Simulation summary

We ran HSE12s on a (100)-oriented surface of In3Al2N2P3 in #44 (thickness t = 5.6 Å) and found that its theoretical smallest direct gap is 1.083 eV.

When Si2GeSn in #10 is calculated with HSE06, the theoretical smallest direct gap is 0.443 eV.